Calculations on trigonal Al2NP (P3m1) with AM05 yield a ΔH_f of -0.67 eV per atom.
Calculations on tetragonal WSeO6 (P4mm) with PBEsol yield a ΔH_f of -1.14 eV per atom.
Calculations on monoclinic SnMoSe4 (P2/m) with r2SCAN+rVV10 yield a ΔH_f of -0.38 eV per atom.
With PBE+D3, we obtain for ZnSiN2 (R3m) (remark: doubtful: it includes the strain energy of another functional's geometry) a ΔH_f of -0.55 eV per atom.